HSE06 run on Ag1 Au1 Ge1 Se4 Zn1 (No. 82) (remark: doubtful: the cell and its end members may not have kept one structure) finished: mixing energy relative to Ag₂ZnGeSe₄ and Au₂ZnGeSe₄ in the I4̄ structure = -2.428 meV per atom